DFT results

In2Se (C2/m), Cd-on-In substitution (next to 4 In and 2 Se), 1 in 16
functional: HSE03
density of states within about 0.4 eV of the Fermi level: 0.197 states/eV per atom

HfTa3C2 (P-3m1), Sc-on-Hf substitution, 1 in 6
functional: DFT-PBEsol
density of states within about 0.4 eV of the Fermi level: 0.562 states/eV per atom

In4Se3S2 (C2/m), Ge-on-In substitution (next to 3 S and 3 Se), 1 in 12
functional: r²SCAN+SOC
density of states within about 0.4 eV of the Fermi level: 0.217 states/eV per atom

Ni6ZnGa8 (R-3)
functional: DFT (r2SCAN)
density of states within about 0.4 eV of the Fermi level: 0.315 states/eV per atom

RuB (Immm), Fe-on-Ru substitution, 25% Fe
functional: r²SCAN+SOC
density of states within about 0.4 eV of the Fermi level: 0.376 states/eV per atom

Sr2TaO4 (I4/mmm)
functional: hybrid DFT (HSE06)
density of states within about 0.4 eV of the Fermi level: 0.284 states/eV per atom

Ni2AlO4 (I41/amd), Sn-on-Al substitution, 1 in 4
functional: r²SCAN+rVV10
density of states within about 0.4 eV of the Fermi level: 0.427 states/eV per atom
spin polarisation near the Fermi level: 77.03 %
net spin moment of the cell: 13 μB
largest spin moment on one atom: 1.470 μB

NiBiTe (Pmn21), Co-on-Ni substitution, 1 in 8
functional: DFT (r2SCAN)
density of states within about 0.4 eV of the Fermi level: 0.522 states/eV per atom